Within r²SCAN+SOC, V5Ru (Cmmm, orthorhombic) is found to have a DOS within ~0.2 eV of EF of 0.961 states/eV per atom. Within rev-vdW-DF2, tetragonal yttrium disilicide (+1.5% (001) biaxial strain) is found to have a DOS within ~0.2 eV of EF of 0.433 states/eV per atom, an E(ε) − E(0) of 1.814 meV/atom and an average in-plane stress (tensile positive) of 1.050 GPa. Within r²SCAN, LaPdZnGa2 (I-4m2, tetragonal) is found to have a DOS within ~0.2 eV of EF of 0.605 states/eV per atom, a direction-averaged ωp of 5.043 eV, an unscreened plasma energy in the basal plane of 4.829 eV, a c-axis Drude plasma frequency of 5.447 eV, a directionally averaged resistivity–mean free path product of 12.31 10⁻¹⁶ Ω m² and an ab-plane ρ × λ of 13.21 10⁻¹⁶ Ω m². LiRu2Si (Fm-3m, cubic) (with the lattice vectors of LiCo2Si) was studied in PBEsol+SOC, where its DOS within ~0.2 eV of EF equals 0.727 states/eV per atom. Within LDA, AuCdCuZn (F-43m, cubic) is found to have a DOS within ~0.2 eV of EF of 0.250 states/eV per atom and an avg. Fermi velocity vF of 13.70 10⁵ m/s. infinite-layer CaCuO2 (+1.6% (110) biaxial strain) was studied in optB86b-vdW, where its DOS within ~0.2 eV of EF equals 0.181 states/eV per atom, its avg. Fermi velocity vF equals 6.581 10⁵ m/s, its E(ε) − E(0) equals 4.548 meV/atom and its average in-plane stress (tensile positive) equals 4.095 GPa. tantalum(II) oxide (P4/nmm, tetragonal) was studied in LDA, where its DOS within ~0.2 eV of EF equals 0.585 states/eV per atom and its avg. Fermi velocity vF equals 4.380 10⁵ m/s. Within r²SCAN, Sc3RuGa2Al3 (P-62m) is found to have a DOS within ~0.2 eV of EF of 0.477 states/eV per atom. Within PBEsol, Ba4LiZn (P4/mmm, tetragonal) is found to have a DOS within ~0.2 eV of EF of 1.158 states/eV per atom, a shear modulus (VRH average) of 9.25 GPa, an E_Hill of 22.15 GPa, a stiffness matrix element C11 of 28.45 GPa, a stiffness matrix element C12 of 5.78 GPa and a stiffness matrix element C13 of 6.36 GPa. LaNiPdAs2 (I-4m2) (+0.5% biaxial strain in the (110) plane) was studied in rMS-RPBEl, where its DOS within ~0.2 eV of EF equals 0.395 states/eV per atom, its E(ε) − E(0) equals 0.398 meV/atom and its average in-plane stress (tensile positive) equals 0.701 GPa. HfAuAl (P63/mmc) was studied in r²SCAN, where its DOS within ~0.2 eV of EF equals 0.621 states/eV per atom and its total energy with respect to the F-43m structure equals 33.60 meV/atom. Within PBEsol, Ca3GaO (Pm-3m, cubic) (-1.6% (001) biaxial strain) is found to have a DOS within ~0.2 eV of EF of 0.704 states/eV per atom.